At the rev-vdW-DF2 level, the band of the C-C stretch of CH bonded to two C and Hf (the higher in wavenumber of 2 such; 2 modes per cell) at the reacting site after the step O-Hf(C5H5)(NMe2)(OH)* + H2O → O-Hf(C5H5)(OH)2* + HNMe2 (earlier: HfCp(NMe2)3 binds at O-H and loses NMe2 as HNMe2, then H2O replaces the grafted group's NMe2 with OH, releasing HNMe2) on α-cristobalite SiO2(101) surface with 4.9 single silanol groups per nm² (in-plane cell area of 1.6 nm²) (remark: such values missed their lab check in r2SCAN+rVV10; the product may have lower forms) shows a harmonic band position averaged over modes with intensities as weights of 1356 1/cm.